First-principles data

We ran hybrid DFT (HSE06) on NaEu(C2O4)(SO3)·3H2O in P-1, no. 2 and found that its calculated minimum direct energy gap is 2.22 eV.
When Li4Ag3CaF12 in Im-3 is calculated with DFT (r2SCAN), the calculated minimum direct energy gap is 1.95 eV.
When Cs3RbK2F6 in C2/m, no. 12 is calculated with hybrid DFT (HSE06), the calculated minimum direct energy gap is 7.61 eV and the calculated fundamental gap including spin–orbit effects is 7.58 eV.
When Na3Y2PuS6 in C2/m, no. 12 is calculated with hybrid DFT (HSE06), the calculated minimum direct energy gap is 2.77 eV.
We ran DFT (r2SCAN) on CsMg2Zn2P3 in Pmmm, no. 47 and found that its calculated minimum direct energy gap is 1.44 eV.
When SrSnS3 in Cmcm is calculated with hybrid DFT (HSE06), the calculated minimum direct energy gap is 1.08 eV, the calculated fundamental gap including spin–orbit effects is 1.08 eV and the calculated smallest same-k valence-to-conduction gap with SOC is 1.08 eV.
We ran r²SCAN+U on RbK2PuO5 in Immm, no. 71 and found that its calculated minimum direct energy gap is 2.11 eV and its calculated fundamental gap including spin–orbit effects is 1.50 eV.
When AgMg2GaSe4 in I-42m, no. 121 is calculated with GW (G0W0@r²SCAN), the calculated minimum direct energy gap is 2.99 eV, the quasiparticle weight at the valence band maximum is 0.77, the quasiparticle weight at the conduction band minimum is 0.81, the calculated fundamental gap including spin–orbit effects is 2.93 eV and the calculated smallest same-k valence-to-conduction gap with SOC is 2.93 eV.
We ran hybrid DFT (HSE06) on BaAgBSe3 in C2/m, no. 12 and found that its calculated minimum direct energy gap is 1.85 eV and its calculated fundamental gap including spin–orbit effects is 1.80 eV.
When MgAlNpO6 in P-31c is calculated with hybrid DFT (HSE06), the calculated minimum direct energy gap is 2.64 eV, the calculated fundamental gap including spin–orbit effects is 2.39 eV and the calculated smallest same-k valence-to-conduction gap with SOC is 2.39 eV.
When Rb2KNa3Br6 in C2/m, no. 12 is calculated with r²SCAN+rVV10, the calculated minimum direct energy gap is 4.81 eV.
When Cs3NpSe4 in Cmmm is calculated with r²SCAN+rVV10, the calculated minimum direct energy gap is 0.67 eV and the calculated fundamental gap including spin–orbit effects is 0.63 eV.
We ran hybrid DFT (HSE06) on CaCdPH in P63mc and found that its calculated minimum direct energy gap is 2.32 eV and its calculated fundamental gap including spin–orbit effects is 1.87 eV.
We ran hybrid DFT (HSE06) on K2FeIO6 in Fm-3m, no. 225 and found that its calculated minimum direct energy gap is 2.36 eV and its calculated fundamental gap including spin–orbit effects is 2.32 eV.
We ran hybrid DFT (HSE06) on Na2Mn(PO4)F in P21/c and found that its calculated minimum direct energy gap is 5.04 eV.
When Na2NiRhF8 in Cmmm, no. 65 is calculated with r²SCAN+U, the calculated minimum direct energy gap is 0.29 eV.
When Sn2BrCl3 in C2/m is calculated with hybrid DFT (HSE06), the calculated minimum direct energy gap is 3.35 eV, the calculated fundamental gap including spin–orbit effects is 3.23 eV and the calculated smallest same-k valence-to-conduction gap with SOC is 3.30 eV.
We ran DFT (r2SCAN) on Na3RuO4 in C2/m, no. 12 and found that its calculated minimum direct energy gap is 1.33 eV.
When Cs6PoO6 in R-3, no. 148 is calculated with hybrid DFT (HSE06), the calculated minimum direct energy gap is 2.68 eV, the calculated fundamental gap including spin–orbit effects is 2.70 eV and the calculated smallest same-k valence-to-conduction gap with SOC is 2.70 eV.
When CsBe2InF8 in C2/m, no. 12 is calculated with hybrid DFT (HSE06), the calculated minimum direct energy gap is 7.59 eV and the calculated fundamental gap including spin–orbit effects is 7.53 eV.
When C12H8B2I2 in C2/m, no. 12 is calculated with hybrid DFT (HSE06), the calculated minimum direct energy gap is 2.48 eV, the calculated fundamental gap including spin–orbit effects is 2.24 eV and the calculated smallest same-k valence-to-conduction gap with SOC is 2.37 eV.
When LiLa3GeS7 in P63, no. 173 is calculated with hybrid DFT (HSE06), the calculated minimum direct energy gap is 3.04 eV and the calculated fundamental gap including spin–orbit effects is 2.83 eV. When LiLa3GeS7 (P63) is measured, the band gap is 3.02 eV (hexagonal).
We ran hybrid DFT (HSE06) on HgFeO3 in P21/m, no. 11 and found that its calculated minimum direct energy gap is 0.17 eV.
When AcMnIO6 in P312, no. 149 is calculated with hybrid DFT (HSE06), the calculated minimum direct energy gap is 2.47 eV and the calculated fundamental gap including spin–orbit effects is 2.43 eV.